First-principles data

| formula | case | theory | remark | result |
|---|---|---|---|---|
| CdTe (F-43m) with Na on 3.12% of the Cd sites (4.5×10²⁰ cm⁻³) | periodic array of neutral dopants, at the undoped r2SCAN+rVV10 lattice, no spin-orbit coupling | TASK on r2SCAN geometries | not checked against measurements | doped-to-undoped band velocity ratio at the Fermi surface, corrected for supercell band folding 0.94; retained spectral weight (unfolded band, Fermi surface) 94 %; Na-projected weight of the band at EF 0.1 %; band weight on replaced host atom (undoped, at FS) 0.5 % |
| GaAlAs₂ (space group P-4m2) in which Zn replaces 6.25% of the Al atoms (6.8×10²⁰ cm⁻³) | chemically ordered alloy, periodic neutral impurities, r2SCAN lattice of the undoped host, spin-orbit coupling neglected | LAK on r2SCAN geometries | not checked against measurements | doped-to-undoped band velocity ratio at the Fermi surface, corrected for supercell band folding 0.98; retained spectral weight (unfolded band, Fermi surface) 91 %; Zn-projected weight of the band at EF 3.2 %; band weight on replaced host atom (undoped, at FS) 0.5 % |
| InGaZnO₄ in the R3m structure with 11.1% Re occupancy of the Zn positions (dopant density 1.4×10²¹ cm⁻³) | crystal with Ga and Zn in separate layers, neutral periodic doping, lattice not relaxed after doping (undoped r2SCAN), site symmetry 1, without SOC | TASK on r2SCAN geometries | not checked against measurements; another form is close in energy, and other methods may prefer it | doped-to-undoped band velocity ratio at the Fermi surface, corrected for supercell band folding 0.96; retained spectral weight (unfolded band, Fermi surface) 94 %; Re-projected weight of the band at EF 3.7 %; band weight on replaced host atom (undoped, at FS) 0.8 % |
| AlP (F-43m) with Sn on 3.12% of the Al sites (7.6×10²⁰ cm⁻³) | periodic array of neutral dopants, at the undoped r2SCAN lattice, no spin-orbit coupling | TASK on r2SCAN geometries | not checked against measurements | doped-to-undoped band velocity ratio at the Fermi surface, corrected for supercell band folding 0.88; retained spectral weight (unfolded band, Fermi surface) 82 %; Sn-projected weight of the band at EF 12 %; band weight on replaced host atom (undoped, at FS) 1.5 % |